{"compound": "[Pd(C₂H₇NO)₂]²⁺ complex in water", "system": "square planar, singlet, ligand bound by 2 alcohol OH and 2 amine N, protonated at coordinated alcohol O ×2; ligand, in any protonation state: ethanolamine", "method": "B3LYP-D4/C-PCM with no outer waters", "bond distance d(O–H) for the H with the most positive atomic charge [Å]": 0.974, "E_ZPE [kJ/mol]": 539.9, "CN(Pd)": 4}
{"compound": "In vacancy near the interface of pseudomorphic In₀.₅Ga₀.₅As on InP(001)", "system": "depth 5.1 Å in In₀.₅Ga₀.₅As from interface 1, 4 As nearest neighbours", "method": "HSE06", "remark": "one site in one model; this method missed its lab check", "one third of the trace of the 75As hyperfine tensor A, atom with the most spin, charge state -1 [MHz]": 170.1}